Calculated properties

Within DFT-r2SCAN, CsCl-type DyMg is found to have a plasma energy of 4.1 eV, a root mean square Fermi speed of 0.37 ×10⁶ m/s, a states of both spins at Fermi level of 1.30 per eV per atom, an electron phonon coupling lambda of 0.52, a transport electron phonon coupling of 0.61 and a phonon energy below which half of the transport coupling lies of 8.6 meV. tetragonal Al3Au4MgSr2 (space group P-4m2) was studied in DFT-r2SCAN, where its plasma energy equals 4.7 eV, its root mean square Fermi speed equals 0.60 ×10⁶ m/s, its states of both spins at Fermi level equals 0.52 per eV per atom, its electron phonon coupling lambda equals 0.61, its transport electron phonon coupling equals 0.65 and its phonon energy below which half of the transport coupling lies equals 7.3 meV. Within DFT-r2SCAN, cubic Ca6NOSn2 (space group Fm-3m) is found to have a plasma energy of 2.9 eV, a root mean square Fermi speed of 0.40 ×10⁶ m/s, a coupling weighted logarithmic mean phonon energy of 17 meV, a coupling weighted root mean square phonon energy of 23 meV, a lambda times mean square phonon energy of 120 meV² and a phonon energy below which half of lambda lies of 17 meV. Within PBEsol + SOC, ScPtGe (space group Pnma) is found to have a plasma energy (a) of 3.3 eV, a plasma energy (b) of 4.4 eV and a plasma energy (c) of 2.9 eV. cubic SbZr (space group P2_13) was studied in PBEsol + SOC, where its plasma energy equals 3.7 eV, its root mean square Fermi speed equals 0.52 ×10⁶ m/s, its coupling weighted logarithmic mean phonon energy equals 16 meV, its coupling weighted root mean square phonon energy equals 18 meV, its lambda times mean square phonon energy equals 82 meV² and its phonon energy below which half of lambda lies equals 17 meV. Within DFT-r2SCAN, orthorhombic CaCuIn2 (space group Cmcm) is found to have a plasma energy of 4.5 eV, a root mean square Fermi speed of 0.78 ×10⁶ m/s, a states of both spins at Fermi level of 0.29 per eV per atom, an electron phonon coupling lambda of 0.26, a transport electron phonon coupling of 0.26 and a phonon energy below which half of the transport coupling lies of 11 meV. orthorhombic HfNTi2 (space group Cmmm) was studied in PBEsol + SOC, where its plasma energy (a) equals 2.7 eV, its plasma energy (b) equals 3.6 eV and its plasma energy (c) equals 4.1 eV. cubic GdPt2 (space group Fd-3m) was studied in DFT-PBEsol, where its plasma energy (carriers by spin, majority) equals 2.7 eV, its states at Fermi level (carriers by spin, majority) equals 0.23 per eV per atom, its electron phonon coupling lambda (carriers by spin, majority) equals 0.41, its transport electron phonon coupling (carriers by spin, majority) equals 0.44, its plasma energy (carriers by spin, minority) equals 1.6 eV and its states at Fermi level (carriers by spin, minority) equals 0.14 per eV per atom. cubic PrSn3 (space group Pm-3m) was studied in DFT-r2SCAN, where its plasma energy equals 7.3 eV, its root mean square Fermi speed equals 1.00 ×10⁶ m/s, its states of both spins at Fermi level equals 0.56 per eV per atom, its electron phonon coupling lambda equals 1.29, its transport electron phonon coupling equals 1.36 and its phonon energy below which half of the transport coupling lies equals 6.2 meV. Within DFT-r2SCAN, ThCr2Si2-type As2BaRh2 is found to have a plasma energy of 4.1 eV, a root mean square Fermi speed of 0.47 ×10⁶ m/s, a states of both spins at Fermi level of 0.63 per eV per atom, an electron phonon coupling lambda of 0.52, a transport electron phonon coupling of 0.57 and a phonon energy below which half of the transport coupling lies of 13 meV. Within DFT-r2SCAN, HfPdPtAu (space group I-4m2) is found to have a plasma energy of 4.8 eV, a root mean square Fermi speed of 0.72 ×10⁶ m/s, a states of both spins at Fermi level of 0.28 per eV per atom, an electron phonon coupling lambda of 0.16, a transport electron phonon coupling of 0.17 and a phonon energy below which half of the transport coupling lies of 14 meV. hexagonal Bi2GaZr6 (space group P-62m) was studied in DFT-r2SCAN, where its plasma energy equals 1.8 eV, its root mean square Fermi speed equals 0.28 ×10⁶ m/s, its coupling weighted logarithmic mean phonon energy equals 15 meV, its coupling weighted root mean square phonon energy equals 19 meV, its lambda times mean square phonon energy equals 68 meV² and its phonon energy below which half of lambda lies equals 18 meV.